r²SCAN + SOC run on orthorhombic CsMgGaF6 in Imma, #74 finished: magnitude of the valence-band spin splitting = 0.00 meV, valence-band spin-splitting strength α_v = 0.00 eV Å, magnitude of the conduction-band spin splitting = 0.00 meV, conduction-band spin-splitting constant α = 0.00 eV Å
r²SCAN + SOC run on orthorhombic KTa5O13 in Pbcm, #57 finished: magnitude of the valence-band spin splitting = 0.00 meV, valence-band spin-splitting strength α_v = 0.00 eV Å, magnitude of the conduction-band spin splitting = 0.00 meV, conduction-band spin-splitting constant α = 0.00 eV Å
r²SCAN + SOC run on MgHfF6 in R-3 finished: magnitude of the valence-band spin splitting = 0.00 meV, valence-band spin-splitting strength α_v = 0.00 eV Å, magnitude of the conduction-band spin splitting = 0.00 meV, conduction-band spin-splitting constant α = 0.00 eV Å
r²SCAN + SOC run on SnCl4·2H2O in Pbcn finished: magnitude of the valence-band spin splitting = 0.00 meV, valence-band spin-splitting strength α_v = 0.00 eV Å, magnitude of the conduction-band spin splitting = 0.00 meV, conduction-band spin-splitting constant α = 0.00 eV Å